Computed values

With rev-vdW-DF2, we obtain for PdTe2 (P-3m1) an E$_{f}$ of -0.33 eV per atom. When PdTe2 (P-3m1) is measured, the formation enthalpy is -75.75 kJ/mol (298.15 K, solution calorimetry). Calculations on trigonal Sn$_{6}$Cu$_{3}$AuCo$_{2}$ (P312) (+1.2% strain applied along the [11$\bar{2}$0] axis) with PBEsol yield a mean atomic volume of 18.3 Å³ per atom.